compound, case, functional, remark, result
gaseous tBuNHNH2, name: tert-butylhydrazine, G0W0@ωB97X-D3(BJ)//ωB97X-D3(BJ), -, "negative of the energy of occupied level 1 relative to vacuum, counted from the highest, degenerate levels grouped 9.2 eV; negative of the energy of occupied level 2 relative to vacuum, counted from the highest, degenerate levels grouped 9.9 eV; negative of the energy of occupied level 3 relative to vacuum, counted from the highest, degenerate levels grouped 11.7 eV; negative of the energy of occupied level 4 relative to vacuum, counted from the highest, degenerate levels grouped 12.0 eV; negative of the energy of occupied level 5 relative to vacuum, counted from the highest, degenerate levels grouped 12.9 eV; negative of the energy of occupied level 6 relative to vacuum, counted from the highest, degenerate levels grouped 13.0 eV"
gaseous BMe(OMe)2, name: dimethoxy(methyl)borane, G0W0@ωB97X-D3(BJ)//ωB97X-D3(BJ), -, "negative of the energy of occupied level 1 relative to vacuum, counted from the highest, degenerate levels grouped 10.8 eV; negative of the energy of occupied level 2 relative to vacuum, counted from the highest, degenerate levels grouped 11.3 eV; negative of the energy of occupied level 3 relative to vacuum, counted from the highest, degenerate levels grouped 12.0 eV; negative of the energy of occupied level 4 relative to vacuum, counted from the highest, degenerate levels grouped 12.0 eV; negative of the energy of occupied level 5 relative to vacuum, counted from the highest, degenerate levels grouped 13.2 eV; negative of the energy of occupied level 6 relative to vacuum, counted from the highest, degenerate levels grouped 13.9 eV"
gaseous RhCl(OH), name: chloro(hydroxo)rhodium, G0W0@ωB97X-D3(BJ)//ωB97X-D3(BJ), not checked against measurements, "negative of the energy of occupied level 1 relative to vacuum, counted from the highest, degenerate levels grouped 9.9 eV; negative of the energy of occupied level 2 relative to vacuum, counted from the highest, degenerate levels grouped 10.2 eV; negative of the energy of occupied level 3 relative to vacuum, counted from the highest, degenerate levels grouped 10.4 eV; negative of the energy of occupied level 4 relative to vacuum, counted from the highest, degenerate levels grouped 10.8 eV; negative of the energy of occupied level 5 relative to vacuum, counted from the highest, degenerate levels grouped 11.3 eV; negative of the energy of occupied level 6 relative to vacuum, counted from the highest, degenerate levels grouped 11.5 eV"
gaseous GeH3(OtBu), name: (tert-butoxy)germane, G0W0@ωB97X-D3(BJ)//ωB97X-D3(BJ), -, "negative of the energy of occupied level 1 relative to vacuum, counted from the highest, degenerate levels grouped 10.0 eV; negative of the energy of occupied level 2 relative to vacuum, counted from the highest, degenerate levels grouped 10.6 eV; negative of the energy of occupied level 3 relative to vacuum, counted from the highest, degenerate levels grouped 12.3 eV; negative of the energy of occupied level 4 relative to vacuum, counted from the highest, degenerate levels grouped 12.7 eV; negative of the energy of occupied level 5 relative to vacuum, counted from the highest, degenerate levels grouped 12.8 eV; negative of the energy of occupied level 6 relative to vacuum, counted from the highest, degenerate levels grouped 13.2 eV"
gaseous GaMe2(SMe), name: (methanethiolato)dimethylgallium, G0W0@ωB97X-D3(BJ)//ωB97X-D3(BJ), -, "negative of the energy of occupied level 1 relative to vacuum, counted from the highest, degenerate levels grouped 9.0 eV"
gaseous SiHEt2, name: diethylhydridosilicon, G0W0@ωB97X-D3(BJ)//ωB97X-D3(BJ), not checked against measurements, "negative of the energy of occupied level 1 relative to vacuum, counted from the highest, degenerate levels grouped 7.8 eV; negative of the energy of occupied level 2 relative to vacuum, counted from the highest, degenerate levels grouped 10.6 eV; negative of the energy of occupied level 3 relative to vacuum, counted from the highest, degenerate levels grouped 11.1 eV; negative of the energy of occupied level 4 relative to vacuum, counted from the highest, degenerate levels grouped 11.3 eV; negative of the energy of occupied level 5 relative to vacuum, counted from the highest, degenerate levels grouped 12.7 eV; negative of the energy of occupied level 6 relative to vacuum, counted from the highest, degenerate levels grouped 13.2 eV"
gaseous V(O)H2, name: dihydridooxovanadium, G0W0@ωB97X-D3(BJ)//ωB97X-D3(BJ), not checked against measurements, "negative of the energy of occupied level 1 relative to vacuum, counted from the highest, degenerate levels grouped 9.8 eV; negative of the energy of occupied level 2 relative to vacuum, counted from the highest, degenerate levels grouped 10.9 eV; negative of the energy of occupied level 3 relative to vacuum, counted from the highest, degenerate levels grouped 11.0 eV; negative of the energy of occupied level 4 relative to vacuum, counted from the highest, degenerate levels grouped 11.5 eV; negative of the energy of occupied level 5 relative to vacuum, counted from the highest, degenerate levels grouped 11.6 eV; negative of the energy of occupied level 6 relative to vacuum, counted from the highest, degenerate levels grouped 13.2 eV"
gaseous YF, name: yttrium monofluoride, G0W0@ωB97X-D3(BJ)//ωB97X-D3(BJ), not checked against measurements, "negative of the energy of occupied level 1 relative to vacuum, counted from the highest, degenerate levels grouped 6.5 eV; negative of the energy of occupied level 2 relative to vacuum, counted from the highest, degenerate levels grouped 14.5 eV; negative of the energy of occupied level 3 relative to vacuum, counted from the highest, degenerate levels grouped 32.5 eV; negative of the energy of occupied level 4 relative to vacuum, counted from the highest, degenerate levels grouped 34.5 eV; negative of the energy of occupied level 5 relative to vacuum, counted from the highest, degenerate levels grouped 36.8 eV"